Simulation summary

crystal	symmetry	method	formation energy [eV per atom]	observed
Ca3BiO6	R-3	DFT-r2SCAN	-2.25	-
Bi2TeS2	R-3m	r²SCAN+rVV10	-0.31	-
Zr3Co3Sb3H2	P-62m	DFT-r2SCAN	-0.47	-
Hf8C3N4	C2/m	DFT-r2SCAN	-1.50	-
ScSbSe3	R3m	r²SCAN+rVV10	-1.09	-
Sc2Rh3In	P-3m1	DFT-r2SCAN	-0.97	-
CaCd3Se4	P-43m	r²SCAN+rVV10	-1.02	-
Sr9Sn3N2	P-3m1	DFT-r2SCAN	-0.79	-
Lu3AlO6	Cmc21	r²SCAN+rVV10	-3.77	-
AlSiTe3	P-31m	r²SCAN+rVV10	-0.33	-
Ag2GaBS4	I-4	DFT-HSE06	-0.48	-
BaAl2Sb2O7	R32	DFT-HSE06	-2.41	-
HfZr4C5	R-3m	DFT-r2SCAN	-1.02	-
Sc2Mn3Al	C2	DFT-r2SCAN	-0.26	-
Nb2Ru6B	Fm-3m	r²SCAN+rVV10	-0.32	-
CuHg2AlS4	I-4	DFT-HSE06	-0.61	-
A15 Mo3Al	-	DFT-r2SCAN	-0.26	-
monoclinic lead chromate	-	DFT-r2SCAN	-1.77	formation enthalpy -1.608 eV/atom (298.15 K)
monoclinic LiYO2	-	r²SCAN0	-3.20	-
ZnHfN2	P3m1	r²SCAN+rVV10	-1.23	-
FeVSbO6	P42nm	r²SCAN+U+rVV10	-1.97	-
monocalcium aluminate	Fd-3m	DFT-r2SCAN	-3.18	CaAl2O4 (orthorhombic): formation enthalpy -2326 kJ/mol
NiTiWO6	P42nm	r²SCAN+U	-2.36	-
HT-TiPtGe	Pnma	DFT-r2SCAN	-0.84	-
CaMnSnO4	Pmc21	r²SCAN+U	-2.39	-
K2NdP5O15	Cc	DFT-r2SCAN	-2.61	-
Li2ZnSnSe4	I-42m	r²SCAN+rVV10	-0.92	-
Mg4Se3S	R3m	DFT-r2SCAN	-1.50	-
Ni2(TeO3)Cl2	P21/m	r²SCAN+U	-1.14	-
Sr5Cr5O14	R-3m	DFT-r2SCAN	-2.72	-
Sr3GeO	Pnma	HSEsol	-1.53	-
CuMg2GaS4	Pmn21	DFT-r2SCAN	-1.16	-